Computed values

| formula | system | functional | remark | result |
|---|---|---|---|---|
| gas-phase reaction GeCl3(NHEt) → GeHCl3 + HN=CHMe | - | r2SCAN-D4//PBE0-D3(BJ) | not checked against measurements | H_TS − H_reactants at 298 K, single step 260.9 kJ mol⁻¹ |
| gas-phase reaction WHF3 → WF2 + HF | - | CCSD(T)//PBE0-D3(BJ) | not checked against measurements | H_TS − H_reactants at 298 K, single step 274.9 kJ mol⁻¹ |
| exchange reaction AlH(CH3)2(g) + SiH2I2(g) → Al(CH3)2I(g) + SiH3I(g) | - | ωB97M-V//ωB97X-D3(BJ) | not checked against measurements | activation enthalpy at 298 K relative to the separated reactants on the singlet surface -0.9 kJ mol⁻¹ |
| the gas-phase reaction Ru(iPr-amd)3 + H2O → Ru(OH)(iPr-amd)2 + HiPr-amd | iPr-amd: N,N'-diisopropylacetamidinato | r2SCAN-D4//PBE0-D3(BJ) | not checked against measurements; the saddle lies below the separated products; the barrier from the reactants' complex may be much higher | Δ‡H (one step, 298 K, from separated reactants) 50.0 kJ mol⁻¹ |